Simulation summary

According to MACE-MPA-0 (machine-learned potential), tetragonal Ni₄Mg₂C (I4₁/amd) has a min. optical phonon freq. at Γ (imag. as negative) of 79.22 cm⁻¹. At the HSE06 level, Ta substituting for Ti in ScTi2Fe3 (P4/mmm) (1 in 8) shows a substitution energy E_sub of -0.24 eV. At the r2SCAN+D3(BJ) level, a Sb-for-S substitution in trigonal Hf₃SSe₃Te₂ (P3m1) (1 in 4) shows an electronic DOS in a window of about ±0.4 eV centered on the Fermi energy of 0.196 states/eV per atom. At the LDA level, a Sb-for-S substitution (site 1 of 6) in monoclinic In₂Na₂SiS₆ (Cc) (1 in 24) shows a calculated E_LUMO − E_HOMO of 0.632 eV. At the HSE06 level, a neutral Ga vacancy defect in tetragonal GaPdLaN (P4/nmm) (32-atom cell) shows an electronic DOS in a window of about ±0.4 eV centered on the Fermi energy of 0.237 states/eV per atom. At the LDA+U level, a Pt-for-Ni substitution in a sheet of NiSn₂F₆ (1 in 4) (remark: doubtful: a missing or small moment may come from starting with too little spin, or none) shows a total magnetization of the cell of 4 μB. According to PBEsol, orthorhombic GaCr₃C (Cmcm) has an electronic DOS in a window of about ±0.4 eV centered on the Fermi energy of 0.989 states/eV per atom, a DOS spin polarization near E_F of 3.08 % and a max. atomic spin moment m_s of 0.381 μB. According to mTASK, a neutral native N interstitial in rhombohedral Ga₆InN₇ (R3) (28-atom cell) has a total magnetization of the cell of 1 μB and a max. atomic spin moment m_s of 0.328 μB. According to PBEsol, the (1 1 0) facet of monoclinic Y₄LaAs₅ (C2/m) (7.8 Å film) has an IP of 4.03 eV. At the EAM (force field) level, the (1 0 0) facet of monoclinic Ni₄PdFe (C2/m) (11.3 Å film) shows a γ_surf of 1.90 J/m². At the PET-OMat-S (machine-learned potential) level, a neutral As interstitial in Ca3AsP2 (P-62m) (36-atom cell, from the pure elements) shows an E_form of 1.14 eV. According to r2SCAN, the (0 0 1) facet of orthorhombic Au₃LaSr (Cmcm) (9.1 Å film) has an electronic DOS in a window of about ±0.2 eV centered on the Fermi energy of 0.639 states/eV per atom.